DFT results

compound & space group & system & method & remark & result \\
\hline
BaSrCrSnO$_{6}$ & F$\bar{4}$3m & (001) in-plane biaxial strain of -3% & MACE-MPA-0 (machine-learned potential) & - & energy relative to the unstrained cell 14.09 meV/atom; mean in-plane stress, positive in tension -7.590 GPa \\
NbNi$_{4}$Co & F$\bar{4}$3m & - & PET-OMat-S (machine-learned potential) & - & energy of formation -0.1 eV per atom \\
Sn4SSe6Te & P3m1 & +4.5% uniaxial strain along [11-20] & r²SCAN+D3(BJ) & - & mean transverse strain -1.416 % \\
Ni3S & C2/m & +3.6% shear strain between [010] and [100] & r2SCAN meta-GGA & - & density of states within about 0.2 eV of the Fermi level 0.923 states/eV per atom; energy relative to the unstrained cell 2.597 meV/atom; shear stress 1.965 GPa \\
Ba2LiAg3In4 & P-4m2 & - & SCAN & - & density of states within about 0.2 eV of the Fermi level 0.572 states/eV per atom \\
KCoF$_{3}$ & P4/mmm & uniaxially strained by -0.75% along [001] & SevenNet-l3i5 (machine-learned potential) & - & energy relative to the unstrained cell 0.240 meV/atom; uniaxial stress, positive in tension -0.759 GPa \\
InAl$_{3}$BAs$_{5}$ & R3m & - & r²SCAN+rVV10 & doubtful: it includes the strain energy of another functional's geometry & energy of formation -0.3 eV per atom \\
Zr$_{3}$PtS$_{6}$Se$_{2}$ & P3m1 & (0001) in-plane biaxial strain of -3% & HSE06+D3 & - & volume 22 Å³ per atom \\